Computed values

[hybrid DFT (HSE06)] ZrSiO4 (space group I41/amd), vacancy of O next to a vacancy of Si, charge -1, spin 1/2, about C1 symmetry, nucleus: Zr with 8 O at 1.92 to 2.38 Å, 4.51 Å from the atom with the most spin (remark: this charge is never the stable one; the isotropic part lacks core polarization): ⁹¹Zr dipolar hyperfine term T (A∥ = a_iso + 2T) = -0.69 MHz